According to r2SCAN, Cs6Ti2O7 (P21/c) has a bulk modulus of 33 GPa.

According to r2SCAN+rVV10, CoMoTe4 (P63/mmc) has a density of 7.55 g/cm³, an energy above competing phases of 38 meV/atom, a cohesive energy of 3.71 eV/atom and a states at Fermi level of 0.26 per eV per atom.

At the r2SCAN level, PbMgBa (P4/nmm, no. 129) shows a volume of 34.1 Å³ per atom.

At the r2SCAN level, the (001) Ta2BiLaCa4O12 surface (P21, no. 4) shows an ionization potential of 4.81 eV.

At the DD-RSH-CAM with spin-orbit coupling level, RbCs3Te3S3 (P1, no. 1) shows a computed band gap of 2.27 eV.

At the PBEsol level, the (001) surface of NiBeSi (Pnma) (no spin) shows a work function of 5.06 eV.

At the r2SCAN+rVV10 level, the (012) surface of Cs2BeSnTe4 (Fddd) shows a surface energy of 0.20 J/m².

According to HSE06, Nb3Ti6CuO20 (P2/c, no. 13) (spin polarisation off) has an energy of formation of -2.86 eV per atom.

According to HSE06, Ga2In2AsP3 (C2, no. 5) has a computed least direct gap of 1.63 eV.

According to r2SCAN, Cd2B9N9 (P2/m, no. 10) has an energy of formation of -1.21 eV per atom.

According to r2SCAN, Ta3BiS6 (P-62m, no. 189) (temperature: 300) has a share of the heat-carrying phonons' scattering that is by four-phonon collisions at 300 K by the Boltzmann equation in r2SCAN of 11.5 % and a free path beyond which half of the heat is carried at 300 K by the Boltzmann equation in r2SCAN of 34.2 nm.

According to r2SCANh, LiZn2Ga5P8H4 (I-4m2) (remark: without LO-TO splitting) has a top optical phonon of 2523 cm⁻¹.

According to r2SCAN, SnIn3N4 (P-43m, no. 215) has an energy of formation of 0.02 eV per atom.

At the r2SCAN+rVV10 level, K2CsP (P63mc, no. 186) shows a density of 2.67 g/cm³, an energy above competing phases of 21 meV/atom and a cohesive energy of 1.88 eV/atom.

According to r2SCAN, Ga2MgLi4 (R-3m, no. 166) has a shear modulus of 20.9 GPa and a Young's modulus of 51.3 GPa.

According to HSE06, Mo3Ta2Lu2Ca3O20 (C2/c, no. 15) has an energy of formation of -2.86 eV per atom.

At the r2SCAN+U level, V2WO6 (P42/mnm) shows a lowest optical vibration of 50 cm⁻¹.

At the G0W0 from r2SCAN (with r2SCAN's spin-orbit coupling added) level, CdNa4P2 (R-3m, no. 166) shows a computed least direct gap by G0W0 with spin-orbit coupling of 2.10 eV and a computed excess of the least direct gap over the band gap by G0W0 with spin-orbit coupling of 0.16 eV.

At the r2SCAN+rVV10 level, monoclinic AgSbS2 (C2/c, no. 15) shows a density of 5.25 g/cm³, an energy above competing phases of -4 meV/atom and a cohesive energy of 3.29 eV/atom. Experimentally, it has a density of 5.2 g/cm³ (miargyrite).

According to r2SCAN+rVV10, for one domain at 0 K, wurtzite MgS has a size of the longitudinal piezoelectric coefficient d along c of 13.8 pC/N.

At the r2SCAN+rVV10, from the Fermi surface level, NaSn2S4 (Fd-3m) shows a mean plasma frequency of 2.88 eV.

At the r2SCAN+U level, V2NbO6 (Pc, no. 7) shows an energy of formation of -2.70 eV per atom.

At the HSEsol level, BiLiO2 (Pmn21, no. 31) shows a computed band gap of 2.08 eV.

At the r2SCAN level, CdAu2Pd3 (C2/m, no. 12) shows a volume of 16.4 Å³ per atom.